Computed values

formula & space group & system & functional & remark & result \\
\hline
FeCoRh2As4 & Cc & - & DFT (r2SCAN) & - & E_form -0.3 eV atom⁻¹ \\
intermetallic TaFe2Sn & Fm-3m & gallium dopant on a tin site (Ga_Sn), 1/8 substitution & DFT-PBEsol & not the ground state & electronic density of states near the Fermi level (within about 0.4 eV) 0.642 states/eV per atom; spin polarization ratio near the Fermi energy 57.36 %; total spin magnetic moment of the cell 7.05 μB; largest atomic spin magnetic moment 0.805 μB \\
davemaoite (CaO3Si) & Pm-3m & iridium dopant on a silicon site (Ir_Si), 1/7 substitution & DFT (r2SCAN) & - & lattice constant a 3.624 angstrom; average bond length at the dopant site (6 nearest neighbors) 1.952 angstrom; change in cell volume per atom 4.500 % \\
MnSnSe4 & P2/m & sheet, 1 layer & PBEsol+SOC & - & electronic density of states near the Fermi level (within about 0.2 eV) 0.227 states/eV per atom; largest atomic spin magnetic moment 3.007 μB; largest magnitude of the atomic orbital moment μL 0.037 μB \\